When In substituting for Zn in YPdZn (P31m) (1 in 9) is calculated with vdW-DF-cx, the near-Fermi-level density of states (DOS, window half-width ≈ 0.4 eV) is 0.655 states/eV per atom.
We ran optB86b-vdW on Cd substituting for In (8-fold site) in Ca3Zn8In3 (C2/m) (1 in 6) and found that its near-Fermi-level density of states (DOS, window half-width ≈ 0.4 eV) is 0.398 states/eV per atom.
When the neutral point defect Fe_Pt (site 1 of 2) in Fe1 Pt3 (I4/mmm, tetragonal) (32 atoms/cell) is calculated with PBEsol, the near-Fermi-level density of states (DOS, window half-width ≈ 0.4 eV) is 1.011 states/eV per atom, the spin polarization near the Fermi level is -18.72 %, the cell spin magnetic moment is 33.47 μB and the highest spin moment of any atom is 3.139 μB.
We ran HSE06 on the point defect Ni_Si in Si2 Ta3 (P4/mbm, tetragonal) (1 out of 12) and found that its near-Fermi-level density of states (DOS, window half-width ≈ 0.4 eV) is 0.335 states/eV per atom.
When the neutral point defect S_Se (site 2 of 5) in S1 Se5 Sn2 Ta1 (P3m1, trigonal) (36 atoms/cell) is calculated with HISS, the near-Fermi-level density of states (DOS, window half-width ≈ 0.4 eV) is 0.193 states/eV per atom.
We ran HLE17 on Bi1 Se6 Sn5 (C2/m, monoclinic) and found that its near-Fermi-level density of states (DOS, window half-width ≈ 0.4 eV) is 0.309 states/eV per atom.
When ordered Ge₀.₅Si₆.₅C (Cm, monoclinic) is calculated with r2SCAN, the near-Fermi-level density of states (DOS, window half-width ≈ 0.4 eV) is 0.083 states/eV per atom.
When C2 In1 V5 (Immm, orthorhombic) is calculated with r2SCAN+D3(BJ), the near-Fermi-level density of states (DOS, window half-width ≈ 0.4 eV) is 0.570 states/eV per atom.